| compound | space group | system | functional | remark | WF [eV] | lab value |
|---|---|---|---|---|---|---|
| In2 Pt1 | - | slab cut parallel to the (101) plane, around 11 angstroms thick, outermost indium swapped out for cadmium | HSE12 | - | 4.3 | - |
| Ir2 Ta1 Ti1 | P4/mmm, tetragonal | (1 1 0) face, 10.2 Å thin film | HISS | - | 4.6 | - |
| Ti5In | P-62m | (10-10) surface, 8.7 Å film | GGA-PBEsol | - | 3.2 | - |
| Sc4 Se3 Si1 | I4/mmm, tetragonal | (1 0 0) face, 13.5 Å thin film | r²SCAN | - | 3.2 | - |
| corundum-type V2O3 | R-3c | (11-20) surface, 7.2 Å film | GGA-PBEsol | doubtful: the cells may be in different spin or electronic states, so their differences needn't come from the stated change | 4.4 | V2O3 (R-3c): work function = 4.9 eV (photoemission spectroscopy) |
| TiRuRhZn | - | (110) film, about 8 Å thick | r²SCAN | - | 4.5 | - |
| Cr1 Ta3 | P4/mmm, tetragonal | (1 1 0) face, 8.9 Å thin film | DFT-LDA | - | 4.8 | - |
| Co4 Ge4 Sn2 Y1 | I-42m, tetragonal | (0 0 1) face, 12.5 Å thin film | BEEF-vdW | - | 4.9 | - |
| Al1 In6 Mg5 | Immm, orthorhombic | (0 0 1) face, 20.4 Å thin film | BEEF-vdW | - | 4.1 | - |
| Ag4 Al1 Zn5 | P4/mmm, tetragonal | (1 1 0) face, 3.9 Å thin film | GGA-PBEsol | - | 4.4 | - |
| Mo1 Re1 S3 Se1 | P2/m, monoclinic | two-dimensional crystal, 2 monolayers | rev-vdW-DF2 | - | 4.2 | - |
| Ag1 F1 | P6₃/mmc, hexagonal | (10-10) face, 13.2 Å thin film | vdW-DF3-opt1 | - | 5.5 | - |